Calculated properties

According to r2SCAN+rVV10, Cu1 Nb1 Te2 in #6 (no spin) has a density of 7.43 g/cm³, a cohesive energy of 4.28 eV/atom and a states at Fermi level of 0.298 per eV per atom.
At the DFT (r2SCAN) level, ordered W0.875Mo0.125 in #123 shows a density of 18.08 g/cm³, an energy above competing phases of 1 meV/atom, a cohesive energy of 7.68 eV/atom and a states at Fermi level of 0.43 per eV per atom.
According to r2SCAN+rVV10, GaSiO3 in P1 has a density of 3.35 g/cm³, an energy above competing phases of 121 meV/atom and a cohesive energy of 5.71 eV/atom.
According to r2SCAN+rVV10, tin diselenide in #14 has a density of 4.60 g/cm³, an energy above competing phases of 86 meV/atom and a cohesive energy of 3.31 eV/atom. As measured, SnSe2 (P-3m1) has a cohesive energy of 3.03 eV per atom (heats of formation). As measured, SnSe2 (trigonal, P-3m1) has a density of 6.01 g/cm³.
According to r2SCAN+rVV10, BaZn2O3 in Immm has a density of 6.67 g/cm³, an energy above competing phases of 8 meV/atom and a cohesive energy of 4.45 eV/atom.
At the DFT (r2SCAN) level, lanthanum copper oxytelluride in #11 (no spin) shows a density of 7.02 g/cm³ and a cohesive energy of 5.32 eV/atom.
According to DFT (r2SCAN), Sr4IrO6 in R-3c has a density of 6.51 g/cm³, an energy above competing phases of -22 meV/atom and a cohesive energy of 5.35 eV/atom.
At the DFT (r2SCAN) level, C3 Ti4 in #12 shows a density of 4.68 g/cm³, an energy above competing phases of 116 meV/atom, a cohesive energy of 6.77 eV/atom and a states at Fermi level of 0.37 per eV per atom.
At the r2SCAN+rVV10 level, Nb9 Rh1 Se20 in #2 shows a density of 6.26 g/cm³, an energy above competing phases of 52 meV/atom, a cohesive energy of 4.94 eV/atom and a states at Fermi level of 0.34 per eV per atom.
At the r2SCAN+rVV10 level, Ga1 In1 S3 in #36 shows a density of 4.18 g/cm³, an energy above competing phases of -9 meV/atom and a cohesive energy of 3.78 eV/atom.
According to DFT (r2SCAN), Ca6 N1 Pt2 in #12 has a density of 4.67 g/cm³, an energy above competing phases of 81 meV/atom, a cohesive energy of 3.95 eV/atom and a states at Fermi level of 0.49 per eV per atom.
At the DFT (r2SCAN) level, C1 Si1 V3 in #63 shows a density of 5.59 g/cm³, an energy above competing phases of 26 meV/atom, a cohesive energy of 5.89 eV/atom and a states at Fermi level of 0.58 per eV per atom.